Simulation summary

[Boltzmann equation in r²SCAN, with Mg's mass set to 65.4] MgBe2S3 (space group #119), temperature: 300, grain: 20, mass of: Mg, mass: 65.4: directionally averaged κ_L at room temperature from the r2SCAN phonon BTE with one element's mass altered = 23.29 W/m·K, r2SCAN Boltzmann-transport lattice thermal conductivity κ_l along the best-conducting direction at room temperature after mass substitution on one element = 27.94 W/m·K, minimum over directions of the lattice thermal conductivity κ_l at room temperature from r2SCAN Boltzmann transport with mass substitution on one element = 13.98 W/m·K, ratio of κ_ph along the most conductive direction to that along the least conductive at room temperature with one element assigned a different mass (Boltzmann transport, r²SCAN meta-GGA) = 2.00, isotopically pure average lattice thermal conductivity at room temperature (r2SCAN, BTE, one element's mass changed) = 25.04 W/m·K, average phonon linewidth-to-frequency ratio at room temperature from the r2SCAN Boltzmann transport equation with the mass of one element modified = 0.67 %
[r²SCAN+U] Na2BiNi2V3O12 (space group #142): calculated energy band gap = 2.90 eV
[DFT-r2SCAN] Co5CdIn10 (space group Pm): mass per unit volume = 7.97 g/cc, decomposition energy ΔE_d (compound minus competing phases) = 98 meV/atom, cohesive energy = 2.96 eV per atom, DOS at the Fermi level = 0.17 per eV per atom
[r²SCAN+U, for one domain at 0 K] Ca4Al3CrSiBO14 (space group P1): absolute value of the piezoelectric charge constant d_33 along the c axis = 2.1 pC/N
[r²SCANh] ZnAlON (space group #109): calculated energy band gap = 3.25 eV
[r²SCAN+rVV10] 3C-AlN: net magnetization = 0.00 μB/atom
[r²SCAN+rVV10] Sr2HfSe4 (space group #55): mass per unit volume = 5.70 g/cc, decomposition energy ΔE_d (compound minus competing phases) = 39 meV/atom, cohesive energy = 5.04 eV per atom
[r²SCAN's bands fitted to HSE06's (with spin-orbit coupling)] KPb4LaSe6 (space group I41/amd), temperature: 600, bands: hse06, carriers: holes, doping: 19: bandgap of the input band structure (HSE06 with SOC) = 0.92 eV
[DFT-HSE06] Na2Tl12TiNb6O24 (space group C2/m): volume = 21.7 Å³/atom
[DFT-r2SCAN] Sc2AlSi2 (space group #71): formation energy per atom = -0.73 eV per atom
[DFT-PBEsol] FeB2 (space group #59): net magnetization = 0.00 μB/atom
[derived from AMSET without the carriers' screening of phonons (r²SCAN's bands fitted to HSE06's, with spin-orbit coupling), and from the phonons' Boltzmann equation (r²SCAN+rVV10)] LaNb3S6 (space group #182), temperature: 300: peak p-type ZT at 900 K with the lattice thermal conductivity scaled from 300 K = 0.5
[DFT-r2SCAN] ordered W0.5Mo0.5Tc (221) (space group #225): E_vac − E_F = 4.26 eV
[DFT-HSE06] PbMg2O4 (space group #55): calculated lowest direct bandgap = 2.96 eV
[r²SCAN+rVV10] Ga3Ir4As3Se6 (space group #146), no spin: volume = 19.9 Å³/atom
[DFT-r2SCAN] Rb6ZnTl6Sn6 (space group #148): net magnetization = 0.00 μB/atom
[r²SCAN+U] Cs4FeRuO6 (space group #2): bulk modulus K = 34 GPa
[DFT-r2SCAN] Li2Ti3N4 (0001) (space group #166): E_vac − E_F = 2.61 eV
[DFT-r2SCAN] KV4O10F (100) (space group #36): specific surface energy = 0.20 J/m²
[DFT-HSE06] Sr4GeSiB4O14 (space group P1): calculated energy band gap = 6.48 eV
[r²SCAN+U] Lu4HfMo3O14 (space group #148) (remark: the magnetic order is undecided): net magnetization = 0.27 μB/atom
[r²SCAN+U] LaCuO2 (space group Pa-3): bulk modulus K = 96 GPa [experimental value: LaCuO2 (delafossite, rhombohedral, R-3m): bulk modulus = 154 GPa (powder, high-pressure XRD)]
[DFT-HSE06] Pr3Yb3(BO3)5 (space group #186): mass per unit volume = 6.65 g/cc, decomposition energy ΔE_d (compound minus competing phases) = 35 meV/atom
[DFT-HSE06] Lu4Zr3O12 (space group #2): calculated energy band gap = 5.84 eV
[DFT-r2SCAN] Ru3OsGa4Al4 (space group C2): shear modulus of elasticity = 113 GPa, Young's modulus of elasticity = 283 GPa
[r²SCAN+rVV10] Bi2HfO4S (space group #7): energy separation to the next conduction band at the CBM = 0.24 eV, minimum VB1–VB2 splitting over states near the VBM = 0.00 eV, hole effective mass in the lightest direction = 0.48 m₀, highest hole effective mass in any crystal direction = 35.22 m₀, energy separation between the VBM and the opposite-spin valence band edge = 0.00 eV, splitting between the top two valence bands at the VBM = 0.00 eV
[r²SCAN+U+rVV10] V2O5 (space group P21/m), temperature: 300: lattice thermal conductivity along the most conductive direction at room temperature (dispersion-corrected r2SCAN+U) = 9.4 W/m·K, orientation-averaged κ_ph at room temperature with all elements monoisotopic (Boltzmann transport, r2SCAN with a Hubbard U correction) = 5.20 W/m·K, four-phonon contribution to the total scattering rate of heat-carrying phonons at room temperature (BTE, r2SCAN+U) = 9.0 %, phonon mean free path at 50% cumulative lattice thermal conductivity at room temperature (BTE, r2SCAN+U) = 15.3 nm
[DFT-r2SCAN] 4H-ZnS: mass per unit volume = 4.13 g/cc, decomposition energy ΔE_d (compound minus competing phases) = -598 meV/atom, cohesive energy = 3.19 eV per atom [experimental value: ZnS (phase not stated): density = 4.1 g/cm³, cohesive energy = 3.16 eV per atom]
[optB86b-vdW] half-Heusler HfCoSb (space group #216): net magnetization = 0.00 μB/atom
[DFT-r2SCAN] Al2Si2O7 (space group #12): net magnetization = 0.00 μB/atom
[DFT-r2SCAN] Pb6ZrO8 (space group #139): volume = 19.1 Å³/atom
[DFT-r2SCAN] ordered BeSe0.5S0.5 (space group #115), temperature: 300: c-axis κ_lat at room temperature from first-principles Boltzmann transport (r²SCAN) = 62.06 W/m·K